[r2SCAN and r2SCAN+rVV10] PbTe2 [Pa-3]: high-frequency dielectric constant ε∞ = 13.8, ε0 − ε∞ = 11.8, refractive index (RI) = 3.71, linear birefringence = 0.000, below-bandgap Fresnel reflectance = 0.332, αel = 21.9 Å³ per formula unit